We ran r2SCAN meta-GGA on SiB2S3 (space group R-3) and found that its G is 16 GPa and its Young modulus is 40 GPa. When Cs3KHf2O6 (space group Pmc21) is calculated with r2SCAN meta-GGA, the G is 20 GPa and the Young modulus is 53 GPa. We ran r2SCAN meta-GGA on Cs2 F6 Sn1 (space group P-3m1) and found that its G is 12 GPa and its Young modulus is 31 GPa. When Cu4AlSi (space group Amm2) is calculated with r2SCAN meta-GGA, the G is 75 GPa and the Young modulus is 193 GPa.